DFT results

dried amorphous SiO2, with strained, exposed Si and 1.4 free OH per nm², O atom (bonded to C and Si, and to Si of the surface; O-C 1.44 Å, O-Si 1.92 Å, O-surface Si 1.75 Å) of intact adsorbed Si(nPr)(OMe)3, coverage 0.69 per nm² / PBEsol ΔSCF on r²SCAN+rVV10 geometries (remark: its lab check passed, but had no case like this; one small patch, and a learned potential made the glass; the surface is metastable, as it has a lower form) / O 1s binding energy (referenced to the vacuum level of the adsorbate-free surface, calibrated to one measured line): 539.48 eV / O 1s chemical shift referenced to the substrate's own O 1s line: 1.31 eV
bare monoclinic HfO2(-111), surface O atom (bonded to 2 Hf, and to C of the adsorbate; level with the adsorbate-free surface's top heavy atom) beside intact adsorbed HCOOH, coverage 0.76 per nm² / r²SCAN ΔSCF on r²SCAN+rVV10 geometries (remark: its lab check passed, but had no case like this; at best metastable, as a reacted form is lower) / O 1s binding energy (referenced to the vacuum level of the adsorbate-free surface, calibrated to one measured line): 536.69 eV / O 1s chemical shift referenced to the substrate's own O 1s line: 1.20 eV / initial-state component of the O 1s binding energy shift with respect to the substrate line: 0.36 eV / final-state component of the O 1s CLS (referenced to the substrate line): 0.84 eV